- KLi2F3 in Immm: HSE06 hybrid DFT elastic Debye temperature 467.4 K
- PbSnSeS in C2/m: DFT (PBEsol) elastic Debye temperature 239.1 K
- Al₅NP₃As in Imm2: PET-OMAD-S (machine-learned potential) elastic Debye temperature 493.2 K
- Y₄AsN₃ in Pm3̄m: vdW-DF2 elastic Debye temperature 495.5 K